Simulation summary

At the r2SCAN level, a (100)-oriented slab of ZrRu2Si2 (roughly 8 angstroms thick, using the ordered phase's crystallographic axes) shows a DOS near EF (about ±0.2 eV) of 0.553 states/eV per atom.

At the PBEsol level, a (11-20)-oriented surface of ordered AlAs0.25Sb0.75 (P3m1) (thickness t = 10.6 Å) shows a surface energy of 0.54 J/m².

According to HSE06, a (100)-oriented surface of CaPdAuAg (I-4m2) (thickness t = 4.2 Å) has a WF of 3.45 eV.

At the PET-OMat-S (machine-learned potential) level, Sc2NiAl4Ge2 (I4/mmm) (remark: without LO-TO splitting) shows a highest phonon wavenumber at q = 0 (without LO–TO splitting) of 359 cm^-1.

At the SevenNet-0 (machine-learned potential) level, ordered Ba0.5Sr0.5Fe2Se4 (P4/m) (remark: not the ground state) shows a polycrystalline shear modulus in the Voigt-Reuss-Hill approximation of 9.12 GPa, a Young's modulus (Voigt–Reuss–Hill average) of 23.12 GPa, a frequency of the highest optical mode at Γ in the computed cell of 306.6 cm^-1, a Poisson's ratio (Hill) of 0.267, a polycrystalline longitudinal sound velocity of 2.318 km s⁻¹ and a speed of sound (shear waves, polycrystal) of 1.306 km s⁻¹.

According to PBEsol, a neutral O vacancy in Ra2MgMoO6 (Fm-3m) (30-atom cell) (remark: doubtful: the moment doesn't fit the electron count, so bands are partly filled on this k-mesh) has a theoretical maximum bandgap in the neighbourhood of the Fermi energy of 2.053 eV and a theoretical energy gap between occupied and unoccupied states of 0.000 eV.

At the PBEsol level, the point defect Bi_{Pt} in alpha-diplatinum silicide (1/32 substitution) shows a DOS near EF (about ±0.4 eV) of 0.321 states/eV per atom.

At the PBEsol level, the (100) surface of VGeSb (P4/nmm) (7.2 Å film) shows a WF of 4.47 eV.